First-principles data

Formula, Space group, Functional, Result
AlGa3Zn3, R-3, r2SCAN, per-atom electron population of the occupied Zn(3d) states 10; centroid of the occupied Zn 3d PDOS (EF = 0) -7.93 eV; per-atom electron population of the occupied Ga(4s) states 1.3; centroid of the occupied Ga 4s PDOS (EF = 0) -5.87 eV; per-atom electron population of the occupied Ga(4p) states 2.3; centroid of the occupied Ga 4p PDOS (EF = 0) -4.52 eV
KPbPS4, Pnma, r²SCAN+rVV10, per-atom electron population of the occupied S(3p) states 4.7; VBM-referenced center of mass of the occupied S 3p partial DOS -2.01 eV
Hf2Ir3Al9, Cmcm, r2SCAN, per-atom electron population of the occupied Hf(5d) states 3.2; centroid of the occupied Hf 5d PDOS (EF = 0) -2.87 eV; per-atom electron population of the occupied Ir(5d) states 8.2; centroid of the occupied Ir 5d PDOS (EF = 0) -4.05 eV; per-atom electron population of the occupied Al(3p) states 2.2; centroid of the occupied Al 3p PDOS (EF = 0) -4.53 eV
Y2PtS, R-3m, r2SCAN, per-atom electron population of the occupied Y(4d) states 2.0; centroid of the occupied Y 4d PDOS (EF = 0) -3.11 eV; per-atom electron population of the occupied Pt(5d) states 9.0; centroid of the occupied Pt 5d PDOS (EF = 0) -3.59 eV; per-atom electron population of the occupied S(3p) states 4.8; centroid of the occupied S 3p PDOS (EF = 0) -4.54 eV
Ga3Ni4V, P4/mmm, r2SCAN, per-atom electron population of the occupied Ga(4p) states 2.5; centroid of the occupied Ga 4p PDOS (EF = 0) -4.77 eV
quadruple perovskite Mn4Cu3LaO12, -, r²SCAN+U, per-atom electron population of the occupied Mn(3d) states 4.8; centroid of the occupied Mn 3d PDOS (EF = 0) -4.89 eV; per-atom electron population of the occupied O(2p) states 5.0; centroid of the occupied O 2p PDOS (EF = 0) -3.99 eV
Y5LaTe6, C2/m, r²SCAN+rVV10, per-atom electron population of the occupied Te(5p) states 4.5; centroid of the occupied Te 5p PDOS (EF = 0) -4.58 eV
HfNp3K3S8, R-3m, r²SCAN+rVV10, per-atom electron population of the occupied K(3p) states 6.0; VBM-referenced center of mass of the occupied K 3p partial DOS -14.62 eV; per-atom electron population of the occupied Np(6d) states 1.9; per-atom electron population of the occupied Np(5f) states 4.2; VBM-referenced center of mass of the occupied Np 5f partial DOS -0.79 eV; per-atom electron population of the occupied Hf(5d) states 2.5
Zn6Pd5Ir, Cmmm, r2SCAN, per-atom electron population of the occupied Ir(5d) states 8.6; centroid of the occupied Ir 5d PDOS (EF = 0) -2.65 eV; per-atom electron population of the occupied Pd(4d) states 9.6; centroid of the occupied Pd 4d PDOS (EF = 0) -3.42 eV; per-atom electron population of the occupied Zn(3d) states 10; centroid of the occupied Zn 3d PDOS (EF = 0) -7.49 eV
Fe9NbSc2, R-3m, r2SCAN, per-atom electron population of the occupied Sc(3d) states 2.0; centroid of the occupied Sc 3d PDOS (EF = 0) -1.68 eV; per-atom electron population of the occupied Nb(4d) states 4.2; centroid of the occupied Nb 4d PDOS (EF = 0) -2.47 eV; per-atom electron population of the occupied Fe(3d) states 6.8; centroid of the occupied Fe 3d PDOS (EF = 0) -2.36 eV
AlCaSr, Pnma, r2SCAN, per-atom electron population of the occupied Al(3p) states 3.4; centroid of the occupied Al 3p PDOS (EF = 0) -0.83 eV
Bi2Sn3Te6, R3m, r²SCAN+rVV10, per-atom electron population of the occupied Te(5s) states 1.8; centroid of the occupied Te 5s PDOS (EF = 0) -11.66 eV; per-atom electron population of the occupied Te(5p) states 4.3; centroid of the occupied Te 5p PDOS (EF = 0) -3.21 eV
Mn4YB4, P2/c, r2SCAN, per-atom electron population of the occupied Y(4d) states 2.0; centroid of the occupied Y 4d PDOS (EF = 0) -3.11 eV; per-atom electron population of the occupied Mn(3d) states 5.8; centroid of the occupied Mn 3d PDOS (EF = 0) -2.37 eV; per-atom electron population of the occupied B(2p) states 2.7; centroid of the occupied B 2p PDOS (EF = 0) -3.82 eV
RhNiY6, Pmc21, r2SCAN, per-atom electron population of the occupied Y(4d) states 2.0; centroid of the occupied Y 4d PDOS (EF = 0) -1.40 eV; per-atom electron population of the occupied Ni(3d) states 8.9; centroid of the occupied Ni 3d PDOS (EF = 0) -2.02 eV; per-atom electron population of the occupied Rh(4d) states 8.4; centroid of the occupied Rh 4d PDOS (EF = 0) -2.68 eV
Zn5Rh6Mo, Cmmm, r2SCAN, per-atom electron population of the occupied Mo(4d) states 5.0; centroid of the occupied Mo 4d PDOS (EF = 0) -3.80 eV; per-atom electron population of the occupied Rh(4d) states 8.6; centroid of the occupied Rh 4d PDOS (EF = 0) -2.53 eV; per-atom electron population of the occupied Zn(3d) states 10; centroid of the occupied Zn 3d PDOS (EF = 0) -6.99 eV
C14H12N2O4Pb, P-1, r²SCAN+rVV10, per-atom electron population of the occupied Pb(6p) states 1.0; VBM-referenced center of mass of the occupied Pb 6p partial DOS -3.58 eV; per-atom electron population of the occupied C(2p) states 2.7; VBM-referenced center of mass of the occupied C 2p partial DOS -5.20 eV; per-atom electron population of the occupied O(2p) states 4.7; VBM-referenced center of mass of the occupied O 2p partial DOS -3.82 eV
OsScBaO6, P312, r2SCAN, per-atom electron population of the occupied Ba(5p) states 5.9; centroid of the occupied Ba 5p PDOS (EF = 0) -11.79 eV; per-atom electron population of the occupied Sc(3d) states 1.2; centroid of the occupied Sc 3d PDOS (EF = 0) -4.11 eV; per-atom electron population of the occupied Os(5d) states 4.8; centroid of the occupied Os 5d PDOS (EF = 0) -6.55 eV
AgPt2Mg2Sc5, P4/mbm, r2SCAN, per-atom electron population of the occupied Sc(3d) states 1.9; centroid of the occupied Sc 3d PDOS (EF = 0) -1.86 eV; per-atom electron population of the occupied Pt(5d) states 9.0; centroid of the occupied Pt 5d PDOS (EF = 0) -4.05 eV; per-atom electron population of the occupied Ag(4d) states 9.7; centroid of the occupied Ag 4d PDOS (EF = 0) -5.52 eV
Mg5Ag4Ge, P4/mmm, r2SCAN, per-atom electron population of the occupied Ag(4d) states 9.9; centroid of the occupied Ag 4d PDOS (EF = 0) -5.43 eV; per-atom electron population of the occupied Ge(4s) states 1.8; centroid of the occupied Ge 4s PDOS (EF = 0) -8.30 eV; per-atom electron population of the occupied Ge(4p) states 3.7; centroid of the occupied Ge 4p PDOS (EF = 0) -3.04 eV
Ba3Al2Ge2, Immm, r2SCAN, per-atom electron population of the occupied Ge(4p) states 3.8; centroid of the occupied Ge 4p PDOS (EF = 0) -1.80 eV
CuRh3Y2Ge4, P-4m2, r2SCAN, per-atom electron population of the occupied Ge(4s) states 1.4; centroid of the occupied Ge 4s PDOS (EF = 0) -9.31 eV; per-atom electron population of the occupied Ge(4p) states 2.9; centroid of the occupied Ge 4p PDOS (EF = 0) -3.56 eV
LaRuO4F, C2/m, r2SCAN, per-atom electron population of the occupied La(5d) states 1.0; VBM-referenced center of mass of the occupied La 5d partial DOS -4.52 eV; per-atom electron population of the occupied La(4f) states 0.2; VBM-referenced center of mass of the occupied La 4f partial DOS -3.54 eV; per-atom electron population of the occupied Ru(4d) states 5.4; VBM-referenced center of mass of the occupied Ru 4d partial DOS -5.75 eV
C14H10CdN12S2, C2/c, r²SCAN+rVV10, per-atom electron population of the occupied H(1s) states 0.7; VBM-referenced center of mass of the occupied H 1s partial DOS -6.42 eV; per-atom electron population of the occupied S(3p) states 4.4; VBM-referenced center of mass of the occupied S 3p partial DOS -1.83 eV
Pd3Sr2Ge5, Ibam, r2SCAN, per-atom electron population of the occupied Pd(4d) states 9.3; centroid of the occupied Pd 4d PDOS (EF = 0) -3.61 eV; per-atom electron population of the occupied Ge(4s) states 1.5; centroid of the occupied Ge 4s PDOS (EF = 0) -8.53 eV; per-atom electron population of the occupied Ge(4p) states 2.9; centroid of the occupied Ge 4p PDOS (EF = 0) -3.12 eV
Cu2Ge, I4/mmm, r2SCAN, per-atom electron population of the occupied Cu(3d) states 9.7; centroid of the occupied Cu 3d PDOS (EF = 0) -3.54 eV; per-atom electron population of the occupied Ge(4s) states 1.6; centroid of the occupied Ge 4s PDOS (EF = 0) -8.80 eV; per-atom electron population of the occupied Ge(4p) states 3.2; centroid of the occupied Ge 4p PDOS (EF = 0) -4.29 eV
V4Mo2Ge3C3, C2/c, r2SCAN, per-atom electron population of the occupied Ge(4p) states 2.8; centroid of the occupied Ge 4p PDOS (EF = 0) -3.85 eV; per-atom electron population of the occupied C(2p) states 3.2; centroid of the occupied C 2p PDOS (EF = 0) -5.01 eV
AgCa, Pnma, r2SCAN, per-atom electron population of the occupied Ag(4d) states 9.9; centroid of the occupied Ag 4d PDOS (EF = 0) -5.12 eV
LuRhGe, Pnma, r2SCAN, per-atom electron population of the occupied Ge(4s) states 1.3; centroid of the occupied Ge 4s PDOS (EF = 0) -9.38 eV; per-atom electron population of the occupied Ge(4p) states 2.9; centroid of the occupied Ge 4p PDOS (EF = 0) -3.38 eV
Bi6PbO12, R-3, r2SCAN, per-atom electron population of the occupied Bi(6p) states 1.3; centroid of the occupied Bi 6p PDOS (EF = 0) -3.94 eV; per-atom electron population of the occupied O(2p) states 5.0; centroid of the occupied O 2p PDOS (EF = 0) -2.70 eV
La3O2Se2, C2/m, r2SCAN, per-atom electron population of the occupied La(5d) states 1.5; centroid of the occupied La 5d PDOS (EF = 0) -4.40 eV; per-atom electron population of the occupied La(4f) states 0.2; centroid of the occupied La 4f PDOS (EF = 0) -3.94 eV; per-atom electron population of the occupied O(2p) states 4.7; centroid of the occupied O 2p PDOS (EF = 0) -5.25 eV
La2Co5Si4, Fmmm, r2SCAN, per-atom electron population of the occupied Si(3p) states 3.0; centroid of the occupied Si 3p PDOS (EF = 0) -3.63 eV
Al5Ca2, C2/m, r2SCAN, per-atom electron population of the occupied Al(3p) states 2.5; centroid of the occupied Al 3p PDOS (EF = 0) -2.96 eV